Calculated properties

DD-PBE0 on HSE06 geometries run on diamond cubic Si, interstitial Re, charge -1, spin 1, about Td symmetry, nucleus: Si with 4 Si at 2.35 to 2.38 Å and 1 Re at 2.71 Å, 2.71 Å from the atom with the most spin, mean of 6 alike (remark: sensitive to the k-mesh) finished: spin-up minus spin-down electron count in the atom's Voronoi cell = 0.016 electrons